Computed values

α-MgH2 (P42/mnm)
functional: HSE
calculated band gap: 4.84 eV

CaFe2O4-type BaLa₂O₄
functional: HSE
calculated band gap: 4.51 eV